Compound	Case	Method	E_HOMO at R = 3 Å [eV]	E_HOMO at R = 3.25 Å [eV]
an isolated pair of neutral S and Kr atoms	lowest electronic state found	scalar-relativistic r2SCAN	-6.20	-6.28